DFT results

inverse spinel zinc orthostannate (Imma) was studied in r2SCAN with spin–orbit coupling, where its spin splitting of the valence band equals 0.00 meV, its linear spin-splitting coefficient for holes equals 0.00 eV Å, its conduction-band spin splitting Δ_c equals 0.00 meV and its spin-splitting coefficient α for conduction electrons equals 0.00 eV Å.